According to r2SCAN+rVV10, the reaction C6H4N3* + H* → benzotriazole at a full inhibitor layer of benzotriazole (bound by benzotriazole + OH* → C6H4N3* + H2O; 2.1 per nm²) on amorphous SiO2 with 4.1 OH per 100 Å² of surface (A = 1.45 nm² per cell) (remark: one patch of a glass that a learned potential made; the saddle covers only part of the step; the slab has a lower form) has a Bader charge of the reacting Si atom at the transition state of 3.30 e, a Bader charge of the reacting O atom at the transition state of -1.53 e and a Bader charge of the reacting H atom at the transition state of 0.60 e.